DFT results

- cubic PrPd3Te4 in Pm-3n, cubic: r2SCAN volume 27 Å3/atom
- Y2NiAu in Amm2, no spin: r2SCAN volume 22 Å3/atom